Simulation summary

Task: estimate the B3LYP-D4/C-PCM with 12 explicit outer waters result for [WO$_2$(C$_2$H$_2$O$_3$)(OH)(H$_2$O)]⁻(aq) (octahedral, singlet, ligand bound by 1 alcohol O and 1 carboxyl O; ligand, in any protonation state: glycolate).
Answer: average tungsten–alcohol O bond length 1.946 Å, W–O(ligand carboxyl) bond distance (mean) 2.172 Å, average W–O(oxo) bond length 1.751 Å, average W–O distance to the hydroxo ligands 1.932 Å, ⟨r(W–OH2)⟩ 2.454 Å and number of hydrogen bonds donated to outer-sphere water molecules 2